Crystal  Case  Functional  Remark  C 1s BE (vs. E_vac of the adsorbate-free surface, one-point calibration to experiment) [eV]
SiO₂(101) (α-cristobalite, 4.9 OCH₃ nm⁻²)  C atom (in C6H6N; bonded to H and 2 C; one of 5 alike) of reacted aniline (split into C7H9N (with CH3 from the slab, with no bond to the surface) and H (on O)), coverage 0.61 per nm²  PBEsol ΔSCF on r²SCAN+rVV10 geometries  its lab check passed, but had no case like this; other products may be lower  289.14
hydroxylated monoclinic HfO2(-111), with 2.3 terminal OH, 2.3 bridging OH and 2.3 H2O per nm²  C atom (in C4F5; bonded to 2 C and F; C-C 1.35 to 1.43 Å, C-F 1.37 Å) of reacted hexafluorobutadiene (split into F (on Hf) and C4F5 (on O)), coverage 0.76 per nm²  PBEsol ΔSCF on r²SCAN+rVV10 geometries  its lab check passed, but had no case like this; other products may be lower  291.39
hydroxyl-covered (0001) face of alpha-Al₂O₃ bearing 15.3 bridged OH groups per square nanometre  C atom (in a molecule with no bond to the surface; bonded to 3 H and Si; one of 3 alike) of intact adsorbed SiMe3(NMe2), coverage 0.73 per nm²  HSE06 ΔSCF on r²SCAN+rVV10 geometries  its lab check passed, but had no case like this  288.89